At the PBEsol on HSE06 geometries level, a defect pair of beryllium at an interstitial site and a lithium-on-gallium substitution (Be(i)–Li(Ga)) in hexagonal gallium(III) nitride (charge +1, spin 1/2, about Cs symmetry, nucleus: Ga with 4 N at 1.94 to 1.95 Å, 4.73 Å from the atom with the most spin, mean of 2 alike) (remark: the isotropic part lacks core polarization) shows a gallium-69 contact hyperfine constant of -9.78 MHz and a dipolar hyperfine coupling T(⁶⁹Ga) (A∥ = A_iso + 2T) of 1.94 MHz.
According to rev-vdW-DF2, a GaS monolayer on a polar CuGaP2Se6 monolayer ((√3×√3)R30° on (1×1), polar layer strained to fit, with GaS on its Cu-free face and its dipole pointing away from that face) (remark: not checked against measurements; sensitive to the choice of valence shells) has an interlayer binding energy of 17.05 meV Å⁻² and a perpendicular distance between facing atomic planes of neighbouring layers of 3.180 Å.
According to B3LYP-D4/C-PCM, the transition state in the aqueous oxidation of the Ge-H bond of GeH3-H by H2SO5 (3 further explicit waters, etchant at 1 mol/L, its parts already together, one-step oxidation; at this point: Ge-O forms, H-O forms, Ge-H breaks, O-O breaks and H transfer) has a d(Ge–H) for the bond to the leaving group of 1.637 Å, an unsigned wavenumber of the imaginary mode of 815 cm^-1, an internuclear distance of the nascent Ge–O bond of 3.003 Å and an angle between the forming bond and the leaving-group bond of 7 °.
At the G0W0@ωB97X-D3(BJ)//ωB97X-D3(BJ) level, gaseous InPhCl2 (name: dichloro(phenyl)indium) (remark: not checked against measurements) shows a binding energy of occupied level 2 counted down from the HOMO, degenerate levels counted once of 10.6 eV, a binding energy of occupied level 3 counted down from the HOMO, degenerate levels counted once of 11.4 eV, a binding energy of occupied level 4 counted down from the HOMO, degenerate levels counted once of 11.8 eV, a binding energy of occupied level 5 counted down from the HOMO, degenerate levels counted once of 11.9 eV, a binding energy of occupied level 6 counted down from the HOMO, degenerate levels counted once of 12.3 eV and a binding energy of occupied level 7 counted down from the HOMO, degenerate levels counted once of 12.7 eV.
At the HSE06 on r2SCAN geometries level, an O atom (bonded to 2 Ga and 1 Zn; 2.73 Å from the defect) at interstitial H (charge -1; as H on metal; nearest metals Zn at 1.6 Å, Zn at 2.0 Å, Zn at 2.4 Å, Ga at 2.5 Å and Ga at 2.9 Å) in amorphous gallium zinc oxide with an atomic Ga:Zn ratio of 1:2 (remark: such values missed their lab check; a learned potential made the glass; usually not the lowest form at this charge; includes a lasting rearrangement of the glass) shows a ¹⁷O C_Q of 4.98 MHz.
According to optB88-vdW//rev-vdW-DF2, the reaction CH3N(CH3)CH2CHNCH2* → CH3N(CH3)CH2CHNCH* + H* on Al-terminated NiAl(100) (remark: the same calculation in rev-vdW-DF2 missed its lab check) has an intrinsic activation energy of the surface step, from the adsorbed reactant of 0.41 eV.
According to PBEsol ΔSCF on r2SCAN+rVV10 geometries, a Sn atom (in C3H9Sn; bonded to 3 C, and to O of the surface) of the adsorbed product of the step O-H* + SnMe4 → O-SnMe3* + CH4 on hydroxylated wurtzite ZnO(0001), with 5.6 bridging OH per nm² (coverage 0.92 per nm²) (remark: its lab check passed, but had no case like this; the slab has an unscreened polarization field; the slab's own field lowers the top's lines by roughly 0.2 eV against the substrate's; its calibration, in a metal, may not carry over; the product may have lower forms) has a Sn 3d5/2 binding energy (referenced to the vacuum level of the adsorbate-free surface, calibrated to one measured line) of 489.72 eV.
According to PBEsol + transition-state theory with r2SCAN vibrations, the nickel self-interstitial (Ni(i)) in dinickel silicide (Ni2Si) in Pnma, orthorhombic (remark: the same calculation in r2SCAN missed its lab check on diffusion in compounds; the path runs obliquely to this direction) has a log₁₀ of the defect's own diffusivity parallel to a (cm²/s, not multiplied by defect concentration) at 300 °C of -4.9.
According to LC-ωPBE-D3(BJ)/SMD//B3LYP-D4, aqueous-phase scission of the tantalum–oxygen bond in TaO(OH)2-OTaO(OH)2 (a molecular model for Ta2O5) by H3PO4 (1 further explicit water, [etchant] = 1 M, path with the metal binding the incoming group first) (remark: this method missed its lab check; the change with temperature is unreliable; the metal has fewer neighbors than in many solids, so may react far more easily than its film; the metal may hold too few waters; ωB97M-V's barriers on metals are below measured ones; forms with a further bridge, which can be much lower, were left out) has a decadic logarithm of the Eyring–Polanyi rate per bond in s⁻¹ at 80 °C with etchant at 1 mol dm⁻³ of 3.1 and a decadic logarithm of the Eyring–Polanyi rate per bond in s⁻¹ at 160 °C with etchant at 1 mol dm⁻³ of 4.9.
At the DFT-r2SCAN level, an H atom (neighbours Ga at 1.71 Å (which has 4 O), In at 1.95 Å (5 O); nearest O at 2.44 and 2.73 Å; H at 2.10 Å) at an O vacancy holding two H (charge 0; as two H on metals; the missing O was bonded to 1 In and 2 Ga; nearest metals Ga at 2.1 Å, In at 2.1 Å, Ga at 2.4 Å, Ga at 3.2 Å and In at 3.7 Å) in In-Ga-Zn oxide (amorphous, 3:2:1 metal atomic ratio) (remark: such values missed their lab check, which had only other elements; a learned potential made the glass) shows a ²H quadrupole coupling constant C_Q of 0.058 MHz and an asymmetry parameter of the nuclear quadrupole interaction of 0.34.
According to r2SCAN+rVV10, polar orthorhombic (Pca21) ZrO2 with N on 3.12% of the anion sites and compensating vacancies on 1.56% of the O sites ((111) film at 0% biaxial strain, Zr32O61N2 cell) has an avg. polar displacement of anions vs. ideal fluorite lattice sites of 0.272 Å.
According to DD-r2SCAN, a technetium-on-silicon substitution (Tc(Si)) in alpha-quartz silicon dioxide (total magnetic moment 3 μB for q = 0 and 4 μB for q = -1) (remark: such values missed their lab check) has a luminescence band width at 0 K for capture of an electron by the defect with charge 0 of 0.57 eV and an emission linewidth at 0 K for hole capture by the -1 charge state of 0.63 eV.
According to PBEsol ΔSCF on r2SCAN+rVV10 geometries, an S atom (in ClOS; bonded to O and Cl, and to O of the surface) of reacted SOCl2 (split into ClOS (on Hf and O) and Cl (on Hf)) on bare monoclinic HfO2(-111) (coverage 0.76 per nm²) (remark: its lab check passed, but had no case like this; other products may be lower; less sure, as electrons probably drifted into a level that the hole pulls down) has a S 2p3/2 binding energy (referenced to the vacuum level of the adsorbate-free surface, calibrated to one measured line) of 172.32 eV.
According to DFT-r2SCAN, an O atom (bonded to 1 Ga and 2 Zn; 3.17 Å from the defect) at an O vacancy (charge +2; the missing O was bonded to 4 Zn; nearest metals Zn at 1.8 Å, Zn at 2.1 Å, Zn at 2.4 Å, Zn at 2.5 Å and Ga at 3.0 Å) in amorphous Ga-Zn oxide (Ga:Zn = 1:1) (remark: such values missed their lab check; a learned potential made the glass) has a ¹⁷O C_Q of 4.75 MHz and an asymmetry parameter of the nuclear quadrupole interaction of 0.48.
According to rev-vdW-DF2, the band of the bend of SiH bonded to three Si (4 modes per cell) at the reacting site before the step Br* + H* → HBr(g) (at two bonded surface atoms (Ge-Br and Ge-H)) on otherwise H-covered Si(110) (1.3 nm² cell) (remark: not checked against measurements) has an IR intensity per cell from the dynamic dipole normal to the surface of 2.0 km/mol.
According to r2SCAN on HSE06 geometries, a defect pair of an indium-on-gallium substitution and a beryllium-on-gallium substitution (In(Ga)–Be(Ga)) in monoclinic gallium(III) oxide (charge 0, spin 1/2, on the Ga site with 4 O at a mean 1.84 Å and the Ga site with 6 O at a mean 2.00 Å, about C1 symmetry, nucleus: O with 1 Be at 1.61 Å and 2 Ga at 1.83 to 1.94 Å, 2.55 Å from the atom with the most spin) (remark: in a test radical the isotropic part was over 25% off the all-electron value) has a ¹⁷O isotropic hyperfine coupling constant of -13.2 MHz and an axial component of the ¹⁷O hyperfine tensor, (A∥ − A_iso)/2 of -15.3 MHz.